titanium-doped Hf0.75Zr0.25O2 in the polar Pca2_1 phase, Ti on 3.12% of cation sites, zero stress, one Hf23Zr8TiO64 special quasirandom structure (SQS) by r2SCAN+rVV10 → mean BEC of Ti 5.19 e, mean BEC of Hf 5.24 e, mean BEC of Zr 5.32 e, mean BEC of O -2.63 e